With HSE06 hybrid DFT, we obtain for AlIn3O4F4 (P3m1, no. 156) a hole conductivity effective mass (directional harmonic mean) of 3.892 m0, a Hill shear modulus of 39.17 GPa, a VRH-averaged elastic modulus E of 106.2 GPa, a highest Γ-point phonon frequency of the simulation cell of 688.4 cm⁻¹, a Poisson's ratio (Hill) of 0.356 and an isotropic aggregate VP of 5.953 km/s.